Calculated properties

According to RPBE ΔSCF on r2SCAN+rVV10 geometries, a surface Ir atom (bonded to 9 Ir, and to Cl of the adsorbate; 1.2 Å below the adsorbate-free surface's top heavy atom) beside intact adsorbed SiH3Cl on Ir(111)-(2×2) with 0.25 ML of O in fcc sites (coverage 0.98 per nm²) (remark: its lab check passed, but had no case like this; at best metastable, as a reacted form is lower) has an Ir 4f7/2 core-level binding energy relative to E_F (calibrated against one experimental peak) of 60.32 eV and a ΔBE(Ir 4f7/2) vs. the substrate peak of -0.49 eV.